{"formula": "Sn5Se6", "sg": "C2/m", "case": "(51-1) surface", "xc": "r²SCAN+rVV10", "surface energy [J/m²]": 0.35}
{"formula": "KLiF2", "sg": "C2/c", "xc": "r²SCAN", "magnetic moment [μB per atom]": 0.00}
{"formula": "AgAlGeTe4", "sg": "I-4", "xc": "r²SCAN", "density [g/cm³]": 5.36, "energy above competing phases [meV/atom]": -7, "cohesive energy [eV/atom]": 3.05}
{"formula": "Sr2HfS4", "sg": "Pbam", "case": "(001) surface", "xc": "r²SCAN+rVV10", "surface energy [J/m²]": 0.75}
{"formula": "zirconium cobalt boride Zr2Co21B6", "sg": "Fm-3m", "case": "double counting: fixed, kelvin: 300", "xc": "r²SCAN+DMFT at 300 K with a fixed double counting, paramagnetic", "paramagnet's gap by DMFT [eV]": 0.0}
{"formula": "intermetallic ZrAgIn", "sg": "F-43m", "xc": "derived from the RPA on a second structure type (on r²SCAN's orbitals)", "absolute RPA energy difference from the ZrBeSi-type form [meV per atom]": 137}
{"formula": "intermetallic V5Mn4Os", "sg": "P4/mmm", "xc": "r²SCAN", "shear modulus [GPa]": 92, "Young's modulus [GPa]": 216}
{"formula": "cadmium manganese iodide Cd2MnI6", "sg": "P-31m", "xc": "r²SCAN+U+rVV10", "shear modulus [GPa]": 10, "Young's modulus [GPa]": 25}
{"formula": "ScRh3B2", "sg": "P6/mmm", "xc": "r²SCAN", "remark": "the magnetic order is undecided", "largest atomic moment [μB]": 0.24, "magnetisation [T]": 0.00, "size of the spin polarisation at Fermi level [%]": 0.00, "lead of parallel spins over the best other order [meV per magnetic atom]": -1}
{"formula": "Zr2FeCo3", "sg": "R-3m", "case": "(0001) surface", "xc": "r²SCAN", "surface energy [J/m²]": 2.34}
{"formula": "magnesium nickel oxide Mg3NiO4", "sg": "Pm-3m", "xc": "r²SCAN+U+rVV10", "formation energy [eV per atom]": -2.61}
{"formula": "calcium molybdenum fluoride CaMoF6", "sg": "R-3", "xc": "r²SCAN+U", "formation energy [eV per atom]": -3.31}
{"formula": "magnesium vanadium fluoride MgVF5", "sg": "C2/c", "xc": "r²SCAN+U", "formation energy [eV per atom]": -3.38}
{"formula": "Ga2SeSi(110)", "sg": "I-42d", "xc": "r²SCAN", "surface energy [J/m²]": 0.72}
{"formula": "intermetallic Ti2NbAl5(112)", "sg": "I4/mmm", "xc": "r²SCAN", "work function [eV]": 3.95}
{"formula": "lithium silver fluoride LiAg4F5", "sg": "I4", "xc": "r²SCAN", "volume [Å³ per atom]": 12.8}
{"formula": "rubidium sulfide Rb2S3", "sg": "Cmc2_1", "case": "(001) slab", "xc": "r²SCAN+rVV10", "surface energy [J/m²]": 0.27}
{"formula": "LiNbO3-type ZnSnO3", "sg": "R3c", "xc": "r²SCAN, quasi-harmonic to first order", "mean linear thermal expansion at 300 K by r2SCAN [10⁻⁶/K]": 7.3, "mean linear thermal expansion from 300 to 1000 K by r2SCAN [10⁻⁶/K]": 8.7, "mean Grüneisen parameter at 300 K by r2SCAN": 1.45, "thermal pressure coefficient at 300 K by r2SCAN [MPa/K]": 4.13}
{"formula": "InAlN2", "sg": "Pmc21", "case": "(120) surface", "xc": "r²SCAN", "surface energy [J/m²]": 1.81}
{"formula": "lithium technetium oxide LiTcO4", "sg": "I-4", "xc": "r²SCAN+rVV10", "volume [Å³ per atom]": 18.6}
{"formula": "ruthenium iridium oxide Ru3IrO8", "sg": "Immm", "xc": "r²SCAN", "shear modulus [GPa]": 108, "Young's modulus [GPa]": 285}
{"formula": "intermetallic CaMgNi4", "sg": "F-43m", "xc": "r²SCAN", "bulk modulus [GPa]": 117}
{"formula": "CaF12P2(001)", "sg": "P-4m2", "xc": "r²SCAN+rVV10", "surface energy [J/m²]": 0.08}
{"formula": "Cu2MnGeTe4", "sg": "I-42m", "case": "(001) surface", "xc": "r²SCAN", "remark": "may be polar", "surface energy [J/m²]": 0.77}